compound & symmetry & functional & mean longitudinal polar phonon [meV] \\
\hline
A-type Y2O3 & P-3m1 & r2SCAN & 68 \\
Al₃BC₃ & P6₃/mmc & r2SCAN & 73 \\
CuLaBaTe₃ & Cmcm & r2SCAN+rVV10 and r2SCAN & 17 \\
Ba3Hf2S7 & I4/mmm & r2SCAN+rVV10 and r2SCAN & 34 \\